First-principles data

Calculations on the reaction SiCl3I* → SiCl3* + I* on Si-terminated NiSi2(111) with rev-vdW-DF2 (remark: not checked against measurements) yield a reaction energy with each species adsorbed separately of -1.21 eV.
With optB88-vdW//rev-vdW-DF2, we obtain for HCO* → CH* + O* on N/Ti-terminated TiN(100) (remark: not checked against measurements) a reaction energy with each species adsorbed separately of -0.14 eV.
With rev-vdW-DF2//r²SCAN+rVV10, we obtain for the reaction Ru(tmm)(CO)3 → Ru(tmm)(CO)2* + CO* (Ru(tmm)(CO)3 = tricarbonyl(trimethylenemethane)ruthenium) at a full inhibitor layer of hexanethiol (bound by HexSH → C6H13S* + ½ H2; 5.7 per nm²), less one molecule per cell, on clean ruthenium (0001) surface (1.57 nm² cell) (remark: not checked against measurements; the inhibitors move aside, over an unknown barrier) an energy of the adsorbed products relative to the separated reactants of -0.71 eV.
With r²SCAN+rVV10, we obtain for the etch step (*Ge)2(*GeH)GeH + F(g) → (*Ge)2(*GeH)Ge• + HF(g) (F• taking H) on H/Ge(100)-(2×1) with H-Ge-Ge-H dimers (1.28 nm² cell) (remark: not checked against measurements) a reaction energy ΔE_r (free reactants → free products) of -2.82 eV, a reaction energy from separated reactants to adsorbed products of -3.01 eV and an E_des of the gaseous product of 0.19 eV.
Calculations on the reaction [C8H17S]* + Mo(CO)6 → [C8H17S]Mo(CO)5* + CO at a full inhibitor layer of 1-octanethiol (bound by OctSH → C8H17S* + ½ H2; 5.9 per nm²) on bare Mo(110) (1.54 nm² cell) with optB88-vdW//r²SCAN+rVV10 (remark: not checked against measurements; other bonds change too) yield a net reaction energy with reactants and products at infinite separation of 3.00 eV.
With RPBE//rev-vdW-DF2, we obtain for the reaction HCl* + O* → OH* + Cl* on Al/Sc-terminated Al3Sc(111) (remark: not checked against measurements) a reaction energy with each species adsorbed separately of -0.59 eV.
Calculations on the reaction Ti(N(CH3)2)2Cl* + AlH(CH3)2Cl* → Ti(N(CH3)2)2(CH3)Cl* + AlH(CH3)Cl* on Al-terminated γ-TiAl(110) with optB88-vdW//rev-vdW-DF2 (remark: this method puts whole depositions too far uphill; a bond is so stretched that an adsorbate may be little more than its pieces) yield a reaction energy with each species adsorbed separately of -0.06 eV.
With r²SCAN+rVV10, we obtain for the reaction O-H* + MoOF4 → O-MoOF3* + HF at a full inhibitor layer of acetylacetone (enol) (bound by Hacac + OH* → C5H7O2* + H2O; 3.6 per nm²), less one molecule per cell, on amorphous Al₂O₃ with 7.2 OH/nm² (1.11 nm² cell) (remark: not checked against measurements; one patch of a glass that a learned potential made; the slab has a lower form) an energy of the adsorbed products relative to the separated reactants of -1.42 eV and a net reaction energy with reactants and products at infinite separation of -0.94 eV.
Calculations on Zn(C₂H₅)₂* dissociation into Zn(C₂H₅)* and C₂H₅* on Ir(111) with rev-vdW-DF2 (remark: this method puts whole depositions too far uphill) yield a reaction energy with each species adsorbed separately of -0.72 eV.
With r²SCAN+rVV10//rev-vdW-DF2, we obtain for the H₂O + I → HI + OH reaction with all species adsorbed on Al/Ni-terminated NiAl(110) (remark: not checked against measurements) a reaction energy with each species adsorbed separately of 1.27 eV.
With rev-vdW-DF2, we obtain for decomposition of adsorbed CHCNC to adsorbed CHC and adsorbed CN on Al/Ir-terminated IrAl(110) (remark: not checked against measurements) a reaction energy with each species adsorbed separately of -0.33 eV.
Calculations on the reaction SiH* → H* + Si* on Si-terminated Mo₃Si(110) with optB88-vdW//rev-vdW-DF2 (remark: not checked against measurements) yield a reaction energy with each species adsorbed separately of 0.14 eV.
With optB88-vdW//rev-vdW-DF2, we obtain for the reaction BBB* → B2* + B* on Rh(111) (remark: not checked against measurements) a reaction energy with each species adsorbed separately of 0.05 eV.
Calculations on the reaction O-H* + (O)2Si(SiCl3)Cl* → (O)3Si(SiCl3)* + HCl (later ligand exchange; following O-H* + Si2Cl6 → O-Si(SiCl3)Cl2* + HCl and then O-H* + O-Si(SiCl3)Cl2* → (O)2Si(SiCl3)Cl* + HCl; the grafted Si is bonded to two O of the surface; SiCl3 = trichlorosilyl) on amorphous SiO2 with 4.1 OH per nm² (1.45 nm² cell) with RPBE//r²SCAN+rVV10 (remark: not checked against measurements; may be largely strain; one patch of a glass that a learned potential made) yield an energy change of reaction, final state = separated products of 1.74 eV, an energy change of reaction up to the adsorbed products of 1.78 eV and an energy required to desorb the gaseous product of -0.05 eV.
With HSE06-D3(BJ)//r²SCAN+rVV10, we obtain for the reaction Ga (second layer) + Si (top layer) → Ga (top layer) + Si (second layer) (direct exchange between the top two layers; the two bonded atoms swap places directly, with no adatom or vacancy to help) on clean Si(001)-2×1 (2.36 nm² cell) (remark: not checked against measurements; a bare dimer is flat rather than buckled in some state; its electronic state is in doubt) an energy of reaction of -0.57 eV and a ΔE_r (product at best site found) of -0.65 eV.
Calculations on the reaction O-[C3H9Si]* + Hf(NMe2)4 → O-Hf(NMe2)3* + [C3H9Si]NMe2 (Hf(NMe2)4 = tetrakis(dimethylamido)hafnium) at a full inhibitor layer of (dimethylamino)trimethylsilane (bound by SiMe3(NMe2) + H* → SiC3H9* + C2H7N; 3.0 per nm²), less one molecule per cell, on m-ZrO₂(1̄11) hydroxylated with 4.5 bridging OH nm⁻² (1.33 nm² cell) with ωB97M-V//r²SCAN+rVV10 (remark: not checked against measurements) yield an energy of the adsorbed products relative to the separated reactants of -0.31 eV.
With RPBE//r²SCAN+rVV10, we obtain for the reaction Cl* + H* → HCl(g) (recombinative desorption) with one atom from each of two neighbouring top atoms that aren't dimerised (GeH-Cl and GeH-H) on otherwise H-covered Si(001)-2×1, with its top two layers of Ge (2.36 nm² cell) (remark: not checked against measurements) an energy change of reaction, final state = separated products of 0.02 eV.
Calculations on the reaction SiH2CH3* → CH3* + SiH2* on Si-terminated PtSi(011) (axes b < a < c) with RPBE//rev-vdW-DF2 (remark: not checked against measurements) yield a reaction energy with each species adsorbed separately of -0.16 eV.
Calculations on the reaction CH2CH* → CH2* + CH* on Si-terminated C54-TiSi2(111) with rev-vdW-DF2 (remark: not checked against measurements) yield a reaction energy with each species adsorbed separately of 0.21 eV.
Calculations on the reaction Al(CH3CH(CH2)CH3)2(iPr-amd)* → Al(CH3CH(CH2)CH3)2* + iPr-amd* on Al/Co-terminated CoAl(110) (iPr-amd: N,N'-diisopropylacetamidinate) with optB88-vdW//rev-vdW-DF2 (remark: this method puts whole depositions too far uphill) yield a reaction energy with each species adsorbed separately of -0.74 eV.
Calculations on the reaction between adsorbed Al(N(CH₃)₂)3 and adsorbed CuCl that yields adsorbed Al(N(CH₃)₂)3Cl and an adsorbed Cu atom on the Al-terminated (001) surface of θ-CuAl₂ with RPBE//rev-vdW-DF2 (remark: this method puts whole depositions too far uphill; the surface itself rearranges) yield a reaction energy with each species adsorbed separately of 0.13 eV.
With r²SCAN+rVV10, we obtain for the reaction NH3(g) → NH2* + H* (dissociative adsorption) at neighbouring atoms of two dimers in one row (bare Si and bare Si) on clean Si(001)-2×1 (2.36 nm² cell) (remark: not checked against measurements; the path was followed in a higher electronic state) an energy change on going from the separated reactants to the product of -2.21 eV.
With RPBE//rev-vdW-DF2, we obtain for the reaction HCl* + O* → OH* + Cl* on Ru/Si-terminated CsCl-type RuSi(110) (remark: not checked against measurements) a reaction energy with each species adsorbed separately of -0.90 eV.
With r²SCAN+rVV10//rev-vdW-DF2, we obtain for the surface reaction Al(C₂H₅)I_ads → AlI_ads + C₂H₅_ads on Al₃Ta(110), Al termination (remark: this method puts whole depositions too far uphill; the surface itself rearranges) a reaction energy with each species adsorbed separately of 0.74 eV.